Computed values

Formula, Symmetry, System, expt., Functional, Remark, Electron affinity [eV]
GaAlS3, C2/m, "(100) surface, 7.6 Å film", -, PBEsol+D3, -, 5.5
BaAg2S2, P-3m1, "(11-20) surface, 4.3 Å film", -, DFT (PBE), -, 2.5
In2GaP2As (010), Imm2, 18.4 Å film, -, DFT (PBE), -, 4.1
FeOCl (iron(III) oxychloride), Pmmn, "two-dimensional structure, 3 layers", -, r2SCAN meta-GGA, not the ground state, 6.4
ordered Sn0.5Ge0.5Se, Pmc21, "two-dimensional structure, 3 layers", -, DFT-LDA, doubtful, 3.6
PbSe (lead monoselenide), -, "(110)-oriented slab, about 9 Å thick, with Sn for the outermost Pb", -, DFT (PBEsol), -, 4.1
MgGeN2 (magnesium germanium nitride), P3m1, "(11-20) face, 8.0 Å film", -, RPBE, -, 3.7
2H-carborundum (10-10), P63mc, "8.0 Å film, hydrogen-capped", -, r2SCAN meta-GGA, -, 1.8
ordered Mg0.2Hg0.8Te (100), I-4m2, 4.6 Å film, -, DFT (PBEsol), -, 3.8
rutile SnO2, P42/mnm, "(001) surface, 8.0 Å film", SnO2 (P42/mnm): electron affinity 5 eV, vdW-DF-cx, -, 6.2
Ga2AlP3 (010), Imm2, 17.5 Å film, -, MS2, -, 4.4
In2Ga4Se3S3, Cm, "two-dimensional structure, 1 layer", -, HSE06@PBE, doubtful, 3.8
ordered InSe0.625S0.375, -, two-dimensional structure, -, DFT (PBE), -, 4.5
Al2GaB3N3P3 (10-10), P31m, 9.6 Å film, -, DFT (PBE), -, 3.5
ordered AlSe0.5S0.5, R3m, "two-dimensional structure, 1 layer", -, DFT-LDA, -, 4.3
GaS (gallium monosulfide), P-6m2, "two-dimensional structure, 4 layers", -, PBE+D3(BJ), -, 3.9
HfSnO4 (010), Cmmm, 13.6 Å film, -, DFT (PBEsol), -, 5.6
CdMnTe2 (11-20), P3m1, 4.5 Å film, -, DFT (PBEsol), not the ground state, 4.2
Ge3Bi3SbAs2Se12, -, two-dimensional structure, -, r2SCAN meta-GGA, doubtful, 4.7
Mg2CdO3 (010), Immm, 6.7 Å film, -, DFT (PBEsol), -, 3.2
Ga4AlPAs4, I-4m2, "(100) surface, 8.0 Å film", -, r²SCAN+rVV10, -, 4.1
BN (boron nitride), -, "(110)-oriented slab, about 9 Å thick, with Al for the outermost B", -, HSE06@PBE, -, 2.4
rhombohedral moly disulfide, -, "two-dimensional structure, 1 layer", MoS2 (P63/mmc): electron affinity 4 eV, DFT-LDA, -, 4.4
WSSe, -, "neutral vacant Se site in a sheet, 36-atom cell", -, HSE06@PBE, doubtful, 4.2
Ga2AlPAs2 (010), Imm2, 18.0 Å film, -, HSE06@PBE, -, 3.9
WMoSe3S, -, two-dimensional structure, -, DFT (PBE), doubtful, 3.5
SrFe2As2 (strontium iron arsenide), I4/mmm, "(100) face, 4.0 Å film", -, r2SCAN meta-GGA, doubtful, 4.3
Si2N2O (disilicon dinitride oxide), -, "(110)-oriented slab, about 14 Å thick, with Sb for the outermost N", -, DFT-LDA, -, 4.5
Mg2ZnO3 (001), C2/m, 11.3 Å film, -, vdW-DF-C09, -, 3.4
InGaPAs (010), Cm, 4.1 Å film, -, DFT (PBE), -, 3.6
monoclinic KO3Cl, P21/m, "(010) surface, 11.2 Å film", -, PBE+D3, -, 2.0
NaZnSb, P4/nmm, "(100) surface, 11.0 Å film", -, r2SCAN meta-GGA, -, 3.5